DFT-r2SCAN predicts that NdPaO4 [R-3m, rhombohedral] has a volume per atom of 13.8 A^3/atom.
DFT-r2SCAN gives Sc5MgRh4 [P4/mmm, tetragonal] a Drude plasma frequency of 3.56 eV, a Fermi velocity vF (rms) of 4.85 ×10⁵ m/s, an electrical resistivity times electron MFP of 20.1 ×10⁻¹⁶ Ω m², a smallest principal plasma frequency of 3.47 eV, a maximum Drude plasma frequency of 3.61 eV and a product of bulk resistivity and mean free path (ρ0λ) along the optimal axis of 19.0 ×10⁻¹⁶ Ω m².